formula, symmetry, case, theory, remark, result
Mg2Sc6N, "Fm-3m, no. 225", -, r²SCAN, -, N(E) within ~0.4 eV of E_F 0.936 states/eV per atom
Fe5Ge, "P-3m1, no. 164", "neutral V_Fe center (next to 11 Fe and 3 Ge), 36-atom cell", r²SCAN, -, N(E) within ~0.4 eV of E_F 0.540 states/eV per atom; spin polarization P close to the Fermi level -35.24 %; total magnetization of the cell 75.51 Bohr magnetons; maximum spin magnetic moment on a single atom 2.895 Bohr magnetons
ScNi2Si, "P63/mmc, no. 194", "neutral Ni_Si center, 32-atom cell", BEEF-vdW, -, N(E) within ~0.4 eV of E_F 0.603 states/eV per atom
V6Cr5In, "Immm, no. 71", -, r²SCAN, -, N(E) within ~0.4 eV of E_F 0.860 states/eV per atom
TaMnCo2, "Fm-3m, no. 225", "neutral V_Mn center, 32-atom cell", GGA-PBEsol, -, N(E) within ~0.4 eV of E_F 0.746 states/eV per atom; spin polarization P close to the Fermi level 17.04 %; total magnetization of the cell 39.99 Bohr magnetons; maximum spin magnetic moment on a single atom 3.290 Bohr magnetons
InBi4Se7, "P-3m1, no. 164", "neutral V_Bi center (site 2 of 2), 36-atom cell", optPBE-vdW, "doubtful: the average over energy may be far from the value at the Fermi level itself, and can even change the other way", N(E) within ~0.4 eV of E_F 0.437 states/eV per atom
CaIn5O8, "F-43m, no. 216", "Sn_In center (4-fold site), 1 in 20", r2SCAN+SOC, -, N(E) within ~0.4 eV of E_F 0.076 states/eV per atom
Sr2IrPt3Al4, "P-4m2, no. 115", -, MS0, -, N(E) within ~0.4 eV of E_F 0.445 states/eV per atom
TiSn2TaSe8, C2/m, "neutral Sn interstitial, 24-atom cell", optB88-vdW, -, N(E) within ~0.4 eV of E_F 0.389 states/eV per atom
PdPt7Sn, Imm2, -, optPBE-vdW, -, "N(E) within ~0.4 eV of E_F 1.039 states/eV per atom; E_mix (ref. Pd8Sn and Pt8Sn, both I4/mmm) -0.797 meV atom⁻¹"
Ca2Ag3AlSn4, C222, -, GGA-PBEsol, -, N(E) within ~0.4 eV of E_F 0.222 states/eV per atom
Ni2GaO4, I41/amd, "Ge substituting for Ga, 1 in 4", GGA-PBEsol, -, N(E) within ~0.4 eV of E_F 0.459 states/eV per atom; spin polarization P close to the Fermi level 70.94 %; total magnetization of the cell 13 Bohr magnetons; maximum spin magnetic moment on a single atom 1.296 Bohr magnetons